Calculated properties

Calculations on a defect pair of a Ti substitutional on Hf and an interstitial N atom in m-hafnium oxide (N↑ − N↓ equivalent to 0 μB at q = +1 and 1 μB at q = 0, higher-lying local minimum at q = +1) with HISS (remark: a lower electronic state was found; one charge is never the lowest (negative U); the host also self-traps holes; such barriers missed their lab check, and real ones can be far lower) yield a ΔE_b for hole capture, q = 0 (classical, from potential energy curves along the configuration coordinate) of 0.10 eV and a Marcus barrier for hole capture in charge state 0 of 0.09 eV. Calculations on a defect pair of a Ti substitutional on In and a vacant In site in bixbyite indium oxide (at In sites with 6 O neighbors (average 2.18 Å) and 6 O neighbors (average 2.19 Å), spin moment 1 μB in the -1 charge state and 0 μB in the -2 charge state, with the -1 charge state in a metastable structure) with HSE06 hybrid DFT (remark: one charge is never the lowest (negative U); the carrier changes its orbital on the way; the host also self-traps holes; from an extrapolated curve; such barriers missed their lab check, and real ones can be far lower) yield a ΔE_b for hole capture, q = -2 (classical, from potential energy curves along the configuration coordinate) of 0.07 eV. With HISS, we obtain for an interstitial N atom in HfZrO4 (HZO) (Pc, no. 7) (N↑ − N↓ equivalent to 1 μB at q = +2 and 0 μB at q = +1, higher-lying local minimum at q = +1) (remark: from an extrapolated curve; such barriers missed their lab check, and real ones can be far lower) a classical electron-capture energy barrier from the crossing of the configuration-coordinate curves, initial charge +2 of 1.14 eV. With HISS, we obtain for a Ni substitutional on Ti in anatase titanium dioxide (I41/amd, no. 141) (overall spin moment 2 μB when the defect charge is +2, 1 μB when it is +1) (remark: the same atoms are lower as another defect; from an extrapolated curve; such barriers missed their lab check, and real ones can be far lower) a classical electron-capture energy barrier from the crossing of the configuration-coordinate curves, initial charge +2 of 0.82 eV. With r2SCAN meta-GGA, we obtain for a defect pair of a Cl substitutional on C and a vanadium substitutional on Si in 4H-silicon carbide (on the quasi-cubic site of C and the quasi-cubic site of Si, net spin 3 μB at charge +1 and 2 μB at charge 0) (remark: the spin is unsure; such barriers missed their lab check, and real ones can be far lower) a classical electron-capture energy barrier from the crossing of the configuration-coordinate curves, initial charge +1 of 0.03 eV and a Marcus barrier height for electron trapping at the defect with charge +1 of 0.00 eV.